Simulation summary

Q: What does HISS give for Cl_i in low-density a-InGaZnO4 (ρ = 4.75 g/cm³) (Fermi level at the conduction band minimum, against ½Cl2) (remark: a learned potential made the glass; not checked against measurements)?
A: The standard deviation over sites of the formation energy (charge -1) is 0.42 eV.